First-principles data

With r2SCAN, we obtain for RbCuThS3 (Pnma) a density of 5.63 g/cm^3, an energy relative to competing phases of 61 meV per atom and an E_coh of 4.88 eV per atom. Experimentally, ScAl2 (Fd-3m) has a density of 3.017 g/cm³ (X-ray density). Calculations on MgCu2-type ScAl2 with PBE yield a density of 3.01 g/cm^3, an E_coh of 4.15 eV per atom and a density of states at the Fermi level of 0.64 per eV per atom. Calculations on Mn2FeGe3 (Cmmm, no. 65) with r2SCAN yield a density of 7.14 g/cm^3, an energy relative to competing phases of 54 meV per atom, an E_coh of 3.87 eV per atom and a density of states at the Fermi level of 0.38 per eV per atom. Experimentally, Al2O3 (R-3c) has a density of 4 g/cm³ (hexagonal) and a cohesive energy of 3052 kJ/mol, or 6.326 eV per atom (α, 0 K, from formation enthalpies). With PBE, we obtain for sapphire (Al2O3) a density of 3.87 g/cm^3, an energy relative to competing phases of -275 meV per atom and an E_coh of 6.23 eV per atom. Experimentally, NaBiSe2 (NaCl type, disordered cations, Fm-3m) has a density of 6.4 g/cm³ (powder, pycnometer). With r2SCAN+rVV10, we obtain for NaBiSe2 (R-3m, no. 166) a density of 6.16 g/cm^3, an energy relative to competing phases of -77 meV per atom and an E_coh of 3.12 eV per atom. In experiments on Mg3SiO4F2 (Pnma), the density is 3.199 g/cm³ (norbergite, X-ray density, X-ray cell volume). With r2SCAN, we obtain for norbergite (Mg3SiO4F2) a density of 3.21 g/cm^3, an energy relative to competing phases of -5 meV per atom and an E_coh of 5.61 eV per atom. Calculations on BaFe2(PO4)2 (P-1, no. 2) with r2SCAN yield a density of 4.56 g/cm^3, an energy relative to competing phases of -12 meV per atom and an E_coh of 5.55 eV per atom. With r2SCAN+D4, we obtain for As4S4·2H2O (C2, no. 5) a density of 2.79 g/cm^3 and an energy relative to competing phases of 55 meV per atom. With r2SCAN, we obtain for Sc6WO12 (R-3, no. 148) a density of 4.98 g/cm^3, an energy relative to competing phases of -14 meV per atom and an E_coh of 7.05 eV per atom. Calculations on 2H-CuCoO2 (spin-paired calculation) with r2SCAN+U yield a density of 6.54 g/cm^3. With r2SCAN+rVV10, we obtain for alpha-K2Te2 a density of 3.31 g/cm^3, an energy relative to competing phases of 22 meV per atom and an E_coh of 2.71 eV per atom. Calculations on MgMnCl4 (Fdd2) with r2SCAN+U yield a density of 2.75 g/cm^3 and an energy relative to competing phases of 22 meV per atom.